Computed values

hydroxylated monoclinic HfO2(-111) surface bearing 2.3 terminal OH and 2.3 bridging OH per nm², reaction O-H* + SiH(NMe2)3 → O-SiH(NMe2)2* + HNMe2 (first ligand exchange), cell area 1.31 nm²
functional: r2SCAN+rVV10
theoretical electronic gap of the thin slab model with its surface states prior to the reaction step: 4.84 eV

(2×1)-reconstructed Si(001) slab with the remaining surface sites capped by H atoms, reaction F* + H* → HF(g) (recombinative desorption) at facing atoms of two dimer rows (Si-F and Ge-H), cell area 2.36 nm²
functional: HSE06-D3(BJ)//r2SCAN+rVV10
remark: its k-points omit Γ, so the gap may be too wide
theoretical electronic gap of the thin slab model with its surface states prior to the reaction step: 2.40 eV
pre-reaction HOMO level of the slab relative to E_vac: -5.72 eV
lowest unoccupied eigenvalue of the slab prior to the step (E_vac = 0): -3.32 eV
theoretical gap between the highest occupied and lowest unoccupied levels of the thin slab at the transition state (surface states included): 1.50 eV

GaAs(110) (clean surface), etch step *GaF + F2(g) → *GaF-F + F (on 1 As), where F is shared with Ga (F2 splitting its F-F bond; once the site has reacted with 1 F2), cell area 1.35 nm²
functional: HSE06-D3(BJ)//r2SCAN+rVV10
remark: its k-points omit Γ, so the gap may be too wide; the molecule first splits at other atoms; the saddle covers only a later part of the step
theoretical gap between the highest occupied and lowest unoccupied levels of the thin slab at the TS, including surface states: 2.02 eV

α-cristobalite SiO2(101) at a single-silanol coverage of 4.9 groups/nm², etch step (*O)3Si(CH3) + HF(g) + H2O(g) → (*O)3SiF + CH4(g) + H2O(g) (HF replacing CH3, with H2O as the proton's relay), cell area 1.63 nm²
functional: HSE06-D3(BJ)//r2SCAN+rVV10
remark: other bonds change too
theoretical HOMO–LUMO gap of the thin slab after the step (including surface states, any gaseous product removed): 7.65 eV
E_HOMO of the reacted slab (E_vac = 0, any gas product removed): -9.13 eV
lowest unoccupied energy level of the slab relative to vacuum after the reaction step and removal of any gaseous product: -1.47 eV

Si(111), with one H on each top Si atom, reaction Si-H* + SiH(NMe2)3 → Si-SiH(NMe2)2* + HNMe2 (ligand exchange on a hydrogen-ended surface), 1.15 nm² cell
functional: r2SCAN+rVV10
remark: its k-points omit Γ, so the gap may be too wide
theoretical electronic gap of the thin slab model with its surface states prior to the reaction step: 1.43 eV
theoretical HOMO–LUMO gap of the thin slab after reaction (including surface states, any gaseous by-product removed): 1.43 eV

(0001)-oriented β-Si3N4 capped with F and NH at respective areal densities of 6.0 and 6.0 per nm², etch step (*N)2SiF2 + H2O(g) → (*N)SiF2(OH) + *NH (H2O breaking the Si-N back bond; once the site has reacted with 1 HF; the site also has a dative bond to *NH2), cell area 1.50 nm²
functional: HSE06-D3(BJ)//r2SCAN+rVV10
remark: one edge is a state of the slab's back
theoretical thin-slab bandgap (before the etch step, surface states included): 5.01 eV
E_HOMO (slab, before reaction, vs. vacuum): -7.13 eV
vacuum-referenced lowest unoccupied eigenvalue of the slab prior to the step: -2.12 eV
theoretical gap between the highest occupied and lowest unoccupied levels of the thin slab at the TS, including surface states: 4.98 eV